Simulation summary

| crystal | case | theory | remark | result |
|---|---|---|---|---|
| one F atom on free-standing graphene with a divacancy whose 4 rim atoms are replaced by O | at the transition state for passing through | r2SCAN+rVV10 | - | largest harmonic wavenumber from the guest-only partial Hessian (sheet frozen) 406 cm^-1; 2nd highest guest harmonic frequency in the rigid-sheet approximation 365 cm^-1; harmonic vibrational frequency of the guest, 3rd highest, sheet atoms fixed, negative = imaginary -237 cm^-1 |
| adsorbate-free Ru(0001) | O atom (bonded to C and Hf, and to Ru of the surface; one of 3 alike) of intact adsorbed Hf(OtBu)4, coverage 0.63 per nm² | RPBE ΔSCF on r2SCAN+rVV10 geometries | its lab check passed, but had no case like this | O 1s core-level binding energy (CLBE, Fermi-level reference, aligned to one measured peak) 530.86 eV |
| zinc-blende gallium monophosphide | defect pair of a Ga vacancy defect and a S-for-P substitution, charge 0, spin 1, about C3v symmetry, nucleus: Ga with 4 P at 2.36 to 2.37 Å, 4.63 Å from the atom with the most spin, mean of 3 alike | r2SCAN on HSE06 geometries | the isotropic part lacks core polarization; in a test radical the isotropic part was over 25% off the all-electron value | A_iso(⁶⁹Ga) -5.62 MHz; Ga-69 dipolar hyperfine constant A_dip (A∥ = A_iso + 2A_dip) -0.20 MHz |
| NH2/NH-terminated β-Si3N4(0001) with 6.0 NH2 nm⁻² and 6.0 NH nm⁻² | C atom (in C4H14HfN3; bonded to 3 H and N; one of 4 alike) of the adsorbed product of the step N-Hf(NMe2)3* + NH3 → N-Hf(NH2)(NMe2)2* + HNMe2 (earlier: Hf(NMe2)4 binds at N-H and loses NMe2 as HNMe2), coverage 0.67 per nm² | PBEsol ΔSCF on r2SCAN+rVV10 geometries | not checked against measurements; the product may have lower forms | carbon 1s core-electron binding-energy shift relative to C bonded to 3 H and N in gaseous Hf(NMe2)4, averaged over 8 such atoms -1.69 eV |